Calculated properties

1. tetragonal As<sub>2</sub>NiRh<sub>3</sub> (P-4m2, no. 115): GGA-PBE density 10.07 g/cm³, energy above competing phases 58 meV/atom, cohesive energy 5.01 eV/atom, states at Fermi level 0.50 per eV per atom
2. tetragonal O<sub>6</sub>Pu<sub>2</sub>V (P4/nmm, no. 129): r2SCAN meta-GGA density 9.00 g/cm³, cohesive energy 6.30 eV/atom
3. orthorhombic LaN<sub>3</sub>Ta (Pmmm, no. 47): r2SCAN meta-GGA magnetic moment 0.00 μB per atom
4. HeCuF3 (R-3c): r2SCAN meta-GGA density 3.97 g/cm³, energy above competing phases 54 meV/atom, cohesive energy 2.58 eV/atom
5. Li2WO4 (Fd-3m): HSE06 hybrid DFT calculated least direct gap 6.39 eV
6. cubic ordered CsSr<sub>0.5</sub>Ca<sub>0.5</sub>H<sub>3</sub> (Fm-3m, no. 225): r2SCAN meta-GGA volume 21.1 Å³ per atom
7. cubic F<sub>6</sub>Mg<sub>2</sub>Pb (Fm-3m, no. 225): HSE06 hybrid DFT magnetic moment 0.00 μB per atom
8. trigonal C<sub>2</sub>Ca (P3<sub>1</sub>21, no. 152): r2SCAN meta-GGA formation energy -0.14 eV per atom; vs lab value: C2Ca (C11, I4/mmm): formation enthalpy -59.8 kJ/mol (298 K)